K3GdAs2S8 in C2/c by r2SCAN+rVV10 -> energy above hull 0.0 meV/atom, cohesive energy 3.78 eV/atom, density 3.01 g/cm³
BaLaSb in I4/mmm, #139 by r2SCAN+rVV10 -> site moments (Ba) 0.05 μB, site moments (La) 0.37 μB